Computed values

We ran r2SCAN on a Ga atom (bonded to 5 O; 2.92 Å from the defect) at interstitial H (charge -1; as a hydroxyl; nearest metals Ga at 2.4 Å, Zn at 2.7 Å, In at 2.7 Å, Ga at 2.9 Å and Ga at 3.0 Å) in am-InGaZnO4 (remark: not checked against measurements; a learned potential made the glass; metals trap two of the electrons, and in HSE06 such forms are almost never as stable as charge +1; includes a lasting rearrangement of the glass; without the cell's charged background, about 0.2 eV higher per unit of positive charge; with the core hole its sign may differ) and found that its Ga 1s BE shift (initial state only) vs. mean Ga BE of the defect-free film is 0.21 eV and its initial-state Ga 1s core-level binding energy shift relative to the same atom in the defect-free structure is -0.22 eV.